DFT results

compound, symmetry, case, method, result
tetragonal MoSc2O6, P4_2/mnm, at 300 K, r²SCAN, "κ_lat 5.1 W/mK; lattice contribution to thermal conductivity in the isotopically pure limit 5.1 W/mK; phonon thermal conductivity κ_ph in grains of size 100 nm 4.2 W/mK; lattice thermal diffusivity α_L 1.9 mm²/s; anharmonic linewidth/frequency (heat-capacity-weighted, %) 5.9"
ScP3O9, Cc, at 300 K, r²SCAN, lattice thermal conductivity along the a axis 2.4 W/mK; lattice thermal conductivity along the b axis 2.1 W/mK; lattice part of the thermal conductivity along c 2.3 W/mK